Formula; Symmetry; Functional; Remark; Formation energy from the elements [eV/atom]
Bi1 Sb1 Te3; R3m; DFT (LDA); doubtful: it includes the strain energy of another functional's geometry; -0.15
Cu1 Ni2 Sn1; Ama2; DFT-PBE; doubtful: it includes the strain energy of another functional's geometry; -0.05
Ge2 Ni1 Pd1; Pmc21; SevenNet-l3i5 (machine-learned potential); -; -0.39
sodium antimonite; C2/c; DFT-PBEsol; -; -1.57